Calculated properties

Q: What does PBEsol+D3(BJ) give for Li2TlGaTe4 (space group I-4) (+2% uniaxial deformation along [001])?
A: The mean atomic volume is 30 Å³ per atom.